Q: What does DFT-r2SCAN give for orthorhombic Ge₂HoPt (space group No. 71)?
A: The E_f is -0.93 eV/atom.

Task: estimate the r²SCAN+rVV10 result for rhombohedral C₂₁H₁₅BiO₆ (space group No. 146).
Answer: E_f -0.30 eV/atom

Q: What does DFT-r2SCAN give for orthorhombic NSeTi₃ (space group No. 63)?
A: The E_f is -1.34 eV/atom.

Q: What does r²SCAN+rVV10 give for orthorhombic Ba₃Pt (space group No. 63)?
A: The E_f is -0.47 eV/atom.

Q: What does DFT-r2SCAN give for elpasolite F₆K₂NaY?
A: The E_f is -3.56 eV/atom.

Q: What does r²SCAN+U give for Cs2PuI4Br2 (space group C2/m)?
A: The E_f is -1.61 eV/atom.

Q: What does DFT-r2SCAN give for MnAm6Ge2S14 (space group P3)?
A: The E_f is -1.53 eV/atom.

Task: estimate the r²SCAN+rVV10 result for La5P4Se (space group Immm).
Answer: E_f -1.96 eV/atom

Q: What does DFT-r2SCAN give for tetragonal Fr₃Ga₈In (space group No. 119)?
A: The E_f is -0.18 eV/atom.

Q: What does DFT-r2SCAN give for monoclinic BaO₄S (space group No. 14)?
A: The E_f is -2.43 eV/atom.
Measurements on BaO4S (barite, Pnma) find a formation enthalpy of -1473 kJ/mol, or -2.544 eV/atom (298 K).

Q: What does r²SCAN+rVV10 give for hexagonal NSnSr₃ (space group No. 194)?
A: The E_f is -0.80 eV/atom.

Task: estimate the DFT-r2SCAN result for monoclinic Ag₇La₃Si₄ (space group No. 12).
Answer: E_f -0.37 eV/atom